DFT results

Calculations on neutral titanium on the aluminum site (TiAl) in BaAl2Ti2O8 (#147) (26-atom cell, from the pure elements) with MACE-MPA-0 (machine-learned potential) yield a ΔEf of 0.12 eV.
Calculations on the (10-11) surface plane of ScHf2Zr4 (#166) (8.2 Å film) with r²SCAN+SOC yield a density of states N(E) averaged over approximately EF ± 0.2 eV of 1.432 states/eV per atom.
With DFT-PBEsol, we obtain for Ni2AgIn2 (#156) a lowest zone-center optical phonon frequency (negative if imaginary) of 90.48 cm⁻¹.
Calculations on a (001) slab of Au3Ga2Al (about 10 Å thick ({001} on the underlying tetragonal axes)) with DFT-HSE06 (remark: doubtful) yield a density of states N(E) averaged over approximately EF ± 0.2 eV of 0.208 states/eV per atom.
Calculations on Rb2TeCl2Br4 (#87) with DFT-PBEsol (remark: without LO-TO splitting) yield a highest phonon wavenumber at q = 0 (without LO–TO splitting) of 256 cm⁻¹.
With r²SCAN+SOC, we obtain for neutral interstitial nitrogen (N_{i}) in Ba5TaN4F2 (#38) (36-atom cell) a density of states N(E) averaged over approximately EF ± 0.4 eV of 0.000 states/eV per atom.
With rMS-RPBEl, we obtain for the (110) surface plane of AgIn5 (#123) (4.6 Å film) (remark: doubtful: it includes the strain energy of another functional's geometry) a surface energy per unit area of 0.47 J m-2.
Calculations on a neutral Zr vacancy in Hf2Zr2TaS10 (P-3m1) (45-atom cell) with r²SCAN+D3(BJ) yield a density of states N(E) averaged over approximately EF ± 0.4 eV of 0.365 states/eV per atom.
With r²SCAN+rVV10, we obtain for a neutral Te-on-Ti antisite (9-fold site) in Ti3Te2 (I4/mmm) (45-atom cell) a density of states N(E) averaged over approximately EF ± 0.4 eV of 0.711 states/eV per atom.
With DFT-r2SCAN, we obtain for the (110) surface plane of Ge3Si (#122) (11.9 Å film, hydrogen-capped) an excess energy per unit surface area vs. the bulk and free H2 molecules of 0.300 J m-2.
With DFT-PBEsol, we obtain for the (010) surface plane of Fe4ZnGa (#12) (4.0 Å film) a calculated bandgap of 0.00 eV.
Calculations on the (001) surface plane of Y3Cu2Zn4 (#12) (7.6 Å film) with DFT-r2SCAN yield a density of states N(E) averaged over approximately EF ± 0.2 eV of 0.917 states/eV per atom.